Calculated properties

At the r²SCAN ΔSCF on r²SCAN+rVV10 geometries level, a C atom (in C4H10O2Sb; bonded to 3 H and C; one of 2 alike) of the adsorbed product of the step O-H* + Sb(OEt)3 → O-Sb(OEt)2* + EtOH on hydroxylated α-Al2O3(0001) slab carrying 15.3 bridging OH groups per square nanometer of surface (surface concentration Γ = 0.73 nm⁻²) (remark: not checked against measurements; the product may have lower forms; less sure, as electrons probably drifted into a level that the hole pulls down) shows a core-level C 1s binding-energy shift (relative to C bonded to 3 H and C in gaseous Sb(OEt)3) of -1.16 eV and a final-state (screening) part of the C 1s shift (relative to C bonded to 3 H and C in gaseous Sb(OEt)3) of -0.74 eV.

According to r²SCAN+rVV10, Au/ML-WS2 (single adatom) at 1.5% biaxial tension (remark: this method missed its lab check on metal adatoms) has an adsorption energy from the free atom (negative if bound) of -0.968 eV.

At the harmonic transition-state theory on optB88-vdW//rev-vdW-DF2 level, the reaction AlI3* → AlI2* + I* on Al-terminated γ-TiAl(110) precovered with 3.7 CH3CH(CH3)O per nm² (1.37 nm² cell) (remark: the same calculation in rev-vdW-DF2 missed its lab check on clean surfaces' barriers; the saddle has no imaginary mode on a rigid slab; the layer rearranges into a higher form than its reference, and a lower one may exist; the search may have missed a lower arrangement of the layer; the barrier may be too low, as DFT didn't follow the whole path; any barrier to entering the layer is left out; an earlier saddle may be higher; may be too fast, as any rise to the separated fragments isn't counted) shows a log10 of the reaction probability per collision from the gas (300 °C, if the layer doesn't block it) of -0.5.

According to DFT (r2SCAN), a Ga atom (bonded to 4 O; 3.72 Å from the defect) at an O vacancy (charge 0; the missing O was bonded to 3 In and 1 Ga; nearest metals Ga at 1.6 Å, In at 2.0 Å, In at 2.3 Å, In at 2.7 Å and Ga at 3.4 Å) in a-In-Ga-O (cation ratio In:Ga = 3:1) (remark: such values missed their lab check; a learned potential made the glass; it may ionize in a larger cell; the sign means little, as η is near 1) has a quadrupole coupling C_Q of ⁷¹Ga of -9.6 MHz and a field-gradient asymmetry η of 0.98.

According to DFT (PBEsol), randomly placed Sb atoms on Al sites in NiAl (Pm-3m) (2.8 per 100 lattice sites, or 6% of the Al sites) has a density of states at the Fermi level of 0.39 states/(eV atom).

At the rev-vdW-DF2 level, NH2NH adsorbed on Ru(0001) precovered with 1.3 dmpd per nm² (1.59 nm² cell, dmpd: 2,4-dimethylpentadienyl) shows a shortest bond from adsorbate N to surface Ru of 2.11 Å, a N-H bond length within the adsorbate of 1.03 Å and a N-N bond length within the adsorbate of 1.45 Å.

According to RPBE, an isolated Ti adatom at the A-type step (square microfacet) of Al(111) (remark: the same calculation in r2SCAN+rVV10 missed its lab check on barriers; the adatom is metastable, as it's lower once it enters or rearranges the surface) has a hopping barrier on the upper terrace of 0.135 eV, a hopping barrier along the step's foot of 0.344 eV, a barrier for descending the step by a hop, from its upper edge of 0.872 eV, a Ehrlich-Schwoebel barrier by a hop (descent saddle less terrace saddle) of 0.628 eV, a barrier for descending the step by exchange, from its upper edge of 0.014 eV and a Ehrlich-Schwoebel barrier by exchange (descent saddle less terrace saddle) of -0.229 eV.

At the DFT (r2SCAN) level, the Pt(Zn) defect in zincite (zinc monoxide) (total magnetic moment 0 μB for q = 0 and 1 μB for q = -1, metastable configuration at q = 0) (remark: one charge would lose its carrier to a band; such values missed their lab check) shows a relaxation energy (charge 0, from the geometry of charge -1) of 0.63 eV, a Huang Rhys factor (charge 0, from the geometry of charge -1) of 23, an effective phonon energy (charge 0, along the 0/-1 configuration coordinate) of 21 meV, an effective phonon energy (charge -1, along the 0/-1 configuration coordinate) of 21 meV and an emission width at 0 K (hole capture at charge -1) of 0.34 eV.

At the hybrid DFT (HSE06) level, an In dangling bond (backed by two As and one O) near the interface of HfO2 on In-terminated InAs(001) (0.2 Å into the InAs from interface 1, the upper cation-terminated (001) face of InAs against HfO2) (remark: one site in one model) shows a net spin moment (charge state 0) of 1 μB, a length of the In atom's shortest bond, to O (charge state 0) of 2.222 Å, an intrinsic atomic orbital (IAO) charge of the In atom (charge state 0) of 0.48 e and a largest Hirshfeld spin of one atom, on In (charge state 0) of 0.38 μB.

According to DD-r²SCAN, the (Ti(Hf)–F(O)) defect complex in monoclinic hafnium(IV) oxide (P2_1/c, no. 14) (O site in a shell of 3 Hf, mean radius 2.08 Å, charge states +1 and 0 with net moments of 0 μB and 1 μB respectively, the 0 state being metastable) (remark: such values missed their lab check) has an emission width at 0 K (electron capture at charge +1) of 0.61 eV.

At the DFT (r2SCAN) level, anatase TiO2:H (I41/amd) with H_O on 3.12% of O sites, 1.8×10²¹ cm⁻³ (neutral dopants arranged periodically, fixed undoped r2SCAN cell, without spin-orbit interaction) (remark: the same calculation in HSE06 missed its lab check) shows a calculated change in the band gap (undoped host with as many electrons in jellium) of 0.085 eV, an optical effective mass (undoped host with as many electrons in jellium) of 1.11 m_e and a unscreened plasma energy (undoped host with as many electrons in jellium) of 1.51 eV.

According to PBEsol ΔSCF on r²SCAN+rVV10 geometries, a surface As atom (bonded to 3 Ga, and to W of the adsorbate; 0.2 Å below the adsorbate-free surface's top heavy atom) beside intact adsorbed WF6 on bare GaAs(110) surface (surface concentration Γ = 0.74 nm⁻²) (remark: its lab check passed, but had no case like this) has a core-level As 3d5/2 binding-energy shift (relative to the substrate's own line) of 0.19 eV.

According to r²SCAN+rVV10, the band of the rock of CH3 bonded to Si (mixed with the motion of the slab's own bonds; the 2nd highest in wavenumber of 3 such; 3 modes per cell) at the reacting site after the step O-H* + SiMe3(NC4H8) → O-SiMe2(NC4H8)* + CH4 on amorphous SiO2 with a surface OH density of 4.1 nm⁻² (supercell cross-section 1.5 nm²) (remark: one small patch, and a learned potential made the glass; the product may have lower forms) has a share of the named motion in the band of 27 %.

According to DD-PBE0 on HSE06 geometries, the (Fe(i)–Au(Si)) defect complex in diamond cubic elemental silicon (Fd-3m, no. 227) (charge 0, spin 3/2, about Cs symmetry, nucleus: Si with 3 Si at 2.33 to 2.34 Å, 1 Au at 2.42 Å and 1 Fe at 2.91 Å, 2.91 Å from the atom with the most spin) (remark: the isotropic part lacks core polarization) has an isotropic ²⁹Si hyperfine coupling a of -20.3 MHz and an axial ²⁹Si hyperfine coupling b (A∥ = a + 2b) of -2.04 MHz.

At the DFT (LDA) level, rock-salt CaO with 2 Ba for Ca in 16 formula units (one quasi-random cell, stress-free) (remark: not checked against measurements) shows an energy relative to 0.875 rock-salt CaO + 0.125 rock-salt BaO of 120.5 meV per formula unit.

At the rev-vdW-DF2 level, the transition state for diffusion of S into the stepped Mo(321) surface (1.8 S atoms/nm², between its most stable site on the surface and that 2.15 to 4.3 Å deep) (remark: rough, as the saddle is mainly a motion of other atoms; the saddle leads to a state with a displaced host atom) shows a vibrational frequency of S in the fixed host (lower of two modes across the path) of 228 cm⁻¹ and a vibrational frequency of S in the fixed host (higher of two modes across the path) of 458 cm⁻¹.